First-principles data

Formula & Symmetry & System & Functional & (1/ρ)(dρ/dT) of the phonon-limited resistivity at 300 K in r2SCAN with any SOC correction [% per K] \\
\hline
Hf2SnN MAX phase & P63/mmc & spin-orbit: if heavy & Ziman's formula (on r2SCAN's electron-phonon coupling, with PBEsol's spin-orbit correction) & 0.387 \\
LiMgTi$_{2}$TaC$_{2}$O$_{3}$ & R3m & spin-orbit: if heavy & Ziman's formula (on r2SCAN's electron-phonon coupling, with PBEsol's spin-orbit correction) & 0.437 \\
Sc$_{3}$BiSb$_{2}$ & P-3m1 & spin-orbit: if heavy & Ziman's formula (on r2SCAN's electron-phonon coupling, with PBEsol's spin-orbit correction) & 0.368 \\
ScSiTe & P-3m1 & spin-orbit: if heavy & Ziman's formula (on r2SCAN's electron-phonon coupling, with PBEsol's spin-orbit correction) & 0.380 \\
Li2Y2MgHfZr3N8 & P3m1 & spin-orbit: if heavy & Ziman's formula (on r2SCAN's electron-phonon coupling, with PBEsol's spin-orbit correction) & 0.467 \\
tungsten monophosphide (WP) & P4$_{2}$mc & - & Ziman's formula (on r2SCAN's electron-phonon coupling, with PBEsol's spin-orbit correction) & 0.394 \\
ZrPdPt$_{2}$ & P4/mmm & spin-orbit: if heavy & Ziman's formula (on r2SCAN's electron-phonon coupling, with PBEsol's spin-orbit correction) & 0.356 \\
Hf$_{3}$GaN & Cmcm & spin-orbit: if heavy & Ziman's formula (on r2SCAN's electron-phonon coupling, with PBEsol's spin-orbit correction) & 0.372 \\
Ta$_{2}$VRe$_{2}$ & Cmcm & - & Ziman's formula (on r2SCAN's electron-phonon coupling, with PBEsol's spin-orbit correction) & 0.381 \\
HfZrAl$_{5}$Si & Imm2 & - & Ziman's formula (on r2SCAN's electron-phonon coupling, with PBEsol's spin-orbit correction) & 0.394 \\
HfSi2 & Fddd & spin-orbit: if heavy & Ziman's formula (on r2SCAN's electron-phonon coupling, with PBEsol's spin-orbit correction) & 0.393 \\
TaW3 & Immm & - & Ziman's formula (on r2SCAN's electron-phonon coupling, with PBEsol's spin-orbit correction) & 0.368 \\
HfTaB$_{2}$N & R3m & spin-orbit: if heavy & Ziman's formula (on r2SCAN's electron-phonon coupling, with PBEsol's spin-orbit correction) & 0.424 \\
Sc3Sb2Te & Immm & - & Ziman's formula (on r2SCAN's electron-phonon coupling, with PBEsol's spin-orbit correction) & 0.367 \\
Rh$_{3}$InBi$_{2}$ & P6$_{3}$/mcm & spin-orbit: if heavy & Ziman's formula (on r2SCAN's electron-phonon coupling, with PBEsol's spin-orbit correction) & 0.342 \\
Zr$_{2}$BeSiTe & P-6m2 & spin-orbit: if heavy & Ziman's formula (on r2SCAN's electron-phonon coupling, with PBEsol's spin-orbit correction) & 0.398 \\